Task: estimate the DD-r2SCANH result for T2-Al₂C₂Mg.
Answer: calculated bandgap 2.84 eV

Q: What does HSE06 give for BeCa₂N₂ (space group C2/m, No. 12)?
A: The calculated bandgap is 2.27 eV.

Q: What does HSE06 give for BiIn₃S₆ (space group Pnma, No. 62)?
A: The calculated bandgap is 1.54 eV.

Q: What does an optimally tuned hybrid with spin-orbit coupling give for B₄S₇Sn (space group Pmn2₁, No. 31)?
A: The calculated bandgap is 3.26 eV.

Q: What does HSE06 give for CsN (space group Immm, No. 71)?
A: The calculated bandgap is 0.94 eV.

Task: estimate the r2SCAN result for Ag2GeTeS2 (space group Imm2).
Answer: calculated bandgap 0.41 eV

Task: estimate the HSE06 result for AgAlSnTe₄ (space group I4̄, No. 82).
Answer: calculated bandgap 1.40 eV

Task: estimate the DD-RSH-CAM with spin-orbit coupling result for P₂PtSi₃ (space group P1, No. 1).
Answer: calculated bandgap 0.78 eV

Q: What does r2SCAN give for CaHf3N4 (space group R-3m)?
A: The calculated bandgap is 0.00 eV.

Task: estimate the HSE06 result for Ba₃O₉W₂ (space group R3̄c, No. 167).
Answer: calculated bandgap 5.03 eV

Q: What does HSE06 give for Lu₂PbTe₄ (space group P2/m, No. 10)?
A: The calculated bandgap is 1.68 eV.

Q: What does HSE06 give for Dy₁₂Ge₅S₂₈ (space group P1, No. 1) (remark: 4f levels left out)?
A: The calculated bandgap is 2.01 eV.